compound	symmetry	system	theory	remark	result
C	Fd-3m, cubic	O-vacancy complex (O_C–V_C), charge +1, spin 1/2, about Cs symmetry, nucleus: C with 4 C at 1.54 to 1.57 Å, 4.39 Å from the atom with the most spin, mean of 2 alike	DD-PBE0 on HSE06 geometries	may be spin-contaminated	isotropic HFCC for ¹³C -16.7 MHz; b(¹³C) (where A∥ = a + 2b) -3.00 MHz; Voronoi spin population of the atom -0.024 electrons
3C-SiC	-	substitutional Au impurity at the Si site (Au_Si), 3C polytype, charge +1, spin 1, about C1 symmetry, nucleus: C with 4 Si at 1.88 to 1.89 Å, 5.48 Å from the atom with the most spin, mean of 2 alike	hybrid DFT (HSE06)	the ground state is unsure	isotropic HFCC for ¹³C 7.39 MHz; b(¹³C) (where A∥ = a + 2b) 2.14 MHz; Voronoi spin population of the atom 0.038 electrons; PAW-sphere s spin population of the atom 0.003 electrons; local p-channel spin population (PAW-sphere projection) 0.022 electrons